{"compound": "Nb3Si2", "space_group": "P4/mbm, No. 127", "system": "Sc(Nb) center (6-fold site), 1/18 substitution", "method": "r²SCAN", "density of states within about 0.4 eV of the Fermi level [states/eV per atom]": 0.504}
{"compound": "chalcopyrite BeGeN2", "method": "PET-OMAD-S (machine-learned potential)", "bulk modulus [GPa]": 196}